Within HSE06, MgPb2SeTe2 (P3m1) (at 3 GPa) is found to have a theoretical band gap of 0.47 eV.
Within HSEsol, ordered ZnSe0.5Te0.5 (P-4m2) is found to have a theoretical smallest valence-to-conduction band gap at the same k-point of 1.887 eV. In experiments on ZnSe0.5Te0.5 (alloy, F-43m), the band gap is 2.12 eV.
Within r2SCAN, HgZnS2 (P3m1) (remark: without LO-TO splitting) is found to have a highest-frequency Γ mode without LO–TO splitting of 330 cm^-1.
SmLa (R-3m) was studied in PBE (remark: doubtful: it includes the strain energy of another functional's geometry), where its relative energy vs. the P4/mmm polymorph equals -23.73 meV atom⁻¹.
HfO2 (Pca21) was studied in HSE06@PBE, where its theoretical band gap equals 6.26 eV. As measured, HfO2 (monoclinic, P21/c) has a band gap of 5.8 eV.
Within PBEsol, a sheet of W2Se3Te (+2.25% uniaxial strain in its plane, at right angles to a shortest lattice vector, other dimensions held) (remark: doubtful) is found to have an EA of 4.00 eV.
FeO6SrTiZr (F-43m) was studied in PBE, where its net spin moment equals 0.40 μB/atom.
Within PET-OMAD-S (machine-learned potential), C4Si3Zr (P3m1) is found to have a volume per atom of 11.7 A^3/atom.
Within optB88-vdW, MoAu7 (Fm-3m) (remark: doubtful: it includes the strain energy of another functional's geometry) is found to have a formation energy per atom of 0.29 eV/atom.
Cr2PtSe2Te4 (P3m1) was studied in optB88-vdW, where its net spin moment equals 0.58 μB/atom.
LiAlTi2O6 (Pmm2) was studied in LAK (remark: doubtful: it includes the strain energy of another functional's geometry), where its formation energy per atom equals -2.97 eV/atom.
Within PBE, InP (P63mc) (on the lattice of InAs) is found to have a bulk elastic modulus of 33 GPa. Measurements on unstrained InP (cubic, F-43m) find a bulk modulus of 71 GPa.